Simulation summary

amorphous In-Ga-Zn-O (In:Ga:Zn = 4:2:3), Ga atom (bonded to 4 O; 2.83 Å from the defect) at interstitial H (charge -1; as a hydroxyl; nearest metals Zn at 2.6 Å, In at 2.6 Å, In at 2.7 Å, Ga at 2.8 Å and Ga at 3.1 Å) / r2SCAN (remark: such values missed their lab check; a learned potential made the glass; it may ionize in a larger cell; metals trap two of the electrons, and in HSE06 such forms are almost never as stable as charge +1) / ⁷¹Ga quadrupolar coupling constant C_Q 12.9 MHz / quadrupole asymmetry parameter η 0.26
one phosphorus atom incorporated on the silicon sublattice of CoSi₂ at 1.9 Å below the Co/Si-terminated (110) face / BEEF-vdW on rescaled rev-vdW-DF2 geometries (remark: the same calculation in rev-vdW-DF2 missed its lab check on pure metals) / P-on-Si defect formation energy E_f (chemical potentials: gas-phase PH₃ − 3/2 H₂ for P, elemental solid for Si) 0.03 eV / energy change on moving the impurity to this site from an equivalent site 3.8 Å below the surface 0.07 eV
Ir(111)-(2×2) with 0.25 ML of O in fcc sites, F atom (bonded to Ir of the surface) of intact adsorbed ClF3, adsorbed at an areal density of 0.98/nm² / PBEsol ΔSCF on r2SCAN+rVV10 geometries (remark: not checked against measurements; partly dissociated, with a bond stretched by over 18%; at best metastable, as a reacted form is lower) / F 1s BE shift (adsorbate-free surface's work function added, ref. Cl-bound F in ClF₃ gas, 1.71 Å from its non-H neighbor) -3.93 eV
dimerized Si₀.₅Ge₀.₅(100) with OH at the Si end and H at the Ge end of each dimer, on alternating sides of the row, etch step (*Ge)(*GeH)(*Si)Si(OH) + HCl(g) → (*Ge)(*GeH)(*Si)SiCl + H2O(g) (HCl replacing OH), 1.22 nm² surface cell, reaction at Si breaking its 1.66 Å bond, initial-state bond distances 1.66 Å (O), 2.36 Å (Si), 2.40 Å (Ge) and 2.47 Å (Ge) / HSE06-D3(BJ)//r2SCAN+rVV10 with a CCSD(T) cluster correction (remark: not checked against measurements; one random arrangement of the alloy) / reactant adsorption energy (negative if bound) -0.41 eV / energy of the separated products relative to the separated reactants -0.23 eV / ΔE (separated reactants → adsorbed products) -0.60 eV / desorption energy of the gas-phase product 0.37 eV
gas-phase reaction AlEt2Cl + HF → AlEt2F + HCl / CCSD(T)//PBE0-D3(BJ) / molar enthalpy of reaction, Δ_rH_m, at 298 K -21.5 kJ/mol
CoSi (P2₁3), freestanding (111) thin film (t = 0.76 nm), asymmetric slab of 12 atomic layers, Co-terminated top surface cut 0.71 Å above the next Si layer / PBEsol on rescaled r2SCAN geometries (remark: this method missed its lab check on elements' work functions) / WF (avg. of top and bottom faces) 4.91 eV
Ru at the coincidence interface of Cu(111) with N-terminated WC-type TaN(0001), one solute atom per 0.66 nm², matched at 4:3 surface cells, rotated by 30°, TaN strained by -0.6% and -0.6% / PBEsol (remark: the same calculation in r2SCAN missed its lab check; an idealized interface, with no sites tried inside the TaN; the fracture surfaces are metastable) / Rice-Wang change in work of separation per solute atom, solute on the TaN fracture surface (negative if embrittling) 0.06 eV
β-Si3N4(0001) with 6.0 NH2 and 6.0 NH per nm², band of the umbrella of CH3 bonded to C (2 modes per cell) at the reacting site after the step N-H* + Hf(MeCp)2Me(OMe) → N-Hf(MeCp)2(OMe)* + CH4, 1.5 nm² cell / r2SCAN+rVV10 (remark: the product may have lower forms) / contribution of the assigned motion to the band 75 %
the reaction HCl* → Cl* + H* on Si-terminated tetragonal MoSi2(112) precovered with 9.7 F per nm², 1.24 nm² cell / harmonic transition-state theory on optB88-vdW//rev-vdW-DF2 (remark: the same calculation in rev-vdW-DF2 missed its lab check on clean surfaces' barriers; the surface itself rearranges; may include a further rebuilding of the surface) / log10 of the forward rate constant in s⁻¹ at 200 °C 6.0 / log10 of the forward rate constant in s⁻¹ at 300 °C 7.0 / log10 of the forward rate constant in s⁻¹ at 400 °C 7.7
reaction Te(SH)₂(g) + e⁻ → Te(SH)(g) + SH⁻(g) / CCSD(T)//ωB97X-D3(BJ) (remark: not checked against measurements) / thermodynamic threshold energy at 0 K -0.11 eV
wurtzite AlN with La on 4.17% of the cation sites, stress-free, one quasi-random Al46La2N48 cell / HSE06 (remark: this method missed its lab check) / theoretical energy gap (counting any defect levels) 4.79 eV
initially clean Ge(100)-p(2×2) with buckled dimers after adsorption of 1.6 O atoms per nm², reaction O(g) → O(surface), in-plane supercell area: 1.28 nm2 / HSE06//r2SCAN+rVV10 (remark: r2SCAN+rVV10 missed its lab check on metals; a rebuilt layer, which a real surface needn't reach) / coverage-averaged reaction energy, 0 → this coverage -5.07 eV
ZrO₂ in the tetragonal P42/nmc phase with 6.25% silicon substitution on the cation sublattice, zero stress, one Zr₃₀Si₂O₆₄ special quasirandom structure (SQS) / r2SCAN+rVV10 / ECN of Si 4.0 / average length of bonds to Si 1.676 angstrom / ECN of Zr 6.5 / average length of bonds to Zr 2.140 angstrom / ECN of O 3.0 / average length of bonds to O 2.080 angstrom
reaction MoO2Br2(g) + 3/2 HCHO(g) → Mo(s) + 3/2 CO2(g) + 2 HBr(g) + 1/2 H2O(g) / ωB97M(2) with measured sublimation enthalpies (remark: the same calculation in ωB97M-V missed its lab check) / enthalpy change of the reaction at 298 K -0.67 eV
added Ir atom in organosilicate glass (SiCOH), methyl-to-silicon ratio 2:3, charge q = 0, average of all cells / r2SCAN+rVV10 on r2SCAN geometries (remark: not checked against measurements; the glass is a bond-switching model; a saddle is unconfirmed; a lower path may be missing) / Em for migration 10 Å away from the lowest-energy site 2.40 eV
amorphous HfO₂ surface with an OH density of 6.7 nm⁻², reaction Hf(NMe2)4 → HfC8H24N4(H)* (in which the surface's O-H bond parts, with what it took from the surface in brackets; Hf(NMe2)4 = tetrakis(dimethylamido)hafnium) at a full inhibitor layer of 1,3-dimethylimidazol-2-ylidene (bound by IMe + H* → C5H9N2*; 0.8 per nm²), 1.19 nm² periodic slab model / ωB97M-V//r2SCAN+rVV10 (remark: not checked against measurements; crowded by its periodic images; one patch of a glass that a learned potential made) / barrier height measured from the adsorbed state 1.13 eV